Within GGA-PBE, Rb2S3 (Cmc21) is found to have a total magnetic moment per atom of 0.00 μB/atom.
Within r²SCAN, nickel(II) chromite (NiCr2O4) (C2/m, no. 12) is found to have a total magnetic moment per atom of 0.14 μB/atom. As measured, NiCr2O4 (spinel, Fd-3m) has a saturation moment per atom of 0.0471 μB (4 K).
Within r2SCAN+U, Fe3Li4F12 (R-3, no. 148) (remark: the magnetic order is undecided) is found to have a total magnetic moment per atom of 0.00 μB/atom.
MnNi2S3 (P63/mcm, no. 193) was studied in r²SCAN, where its total magnetic moment per atom equals 0.00 μB/atom.